{"formula": "ZrIr5Al4", "sg": "P4/mmm", "xc": "r2SCAN", "shear modulus G [GPa]": 126, "E [GPa]": 321, "Poisson's ratio": 0.28, "ρ [g/cm^3]": 13.5, "hydrostatic bulk modulus [GPa]": 243, "A_U": 0.03}
{"formula": "orthorhombic ZnRh3Mn2", "sg": "Cmmm, no. 65", "xc": "r2SCAN", "zinc electric field gradient (V_zz) [×10²¹ V/m²]": -0.19, "(V_xx − V_yy)/V_zz at the Zn site": 0.43, "Zn NQCC (absolute value) [MHz]": 0.575, "highest nuclear quadrupole resonance frequency of zinc [MHz]": 0.167}